DFT results

Crystal & Symmetry & System & Theory & Remark & Mean Fermi velocity ⟨v$_F$⟩ [10⁵ m/s] \\
\hline
HfMoN$_2$ & P$\bar{3}$m1 & - & WC & - & 3.925 \\
Mo$_3$Pd & Pm$\bar{3}$m & at the lattice parameters of Mo$_3$Ni & PBEsol & doubtful & 6.003 \\
InGaNSb & P3m1 & - & PBE+D4 & doubtful & 4.354 \\
SnCuO$_2$ & P4mm & - & WC & - & 4.007 \\
Sn$_2$CGe & R3m & +0.75% (0001) biaxial strain & revPBE & doubtful & 4.336 \\
Au$_2$PdIn & P3m1 & - & MS2 & doubtful & 7.590 \\
hcp lutetium & - & at p = 6 GPa & PBEsol & doubtful & 3.136 \\
CoCuSnBi & P3m1 & - & PBE & doubtful & 4.583 \\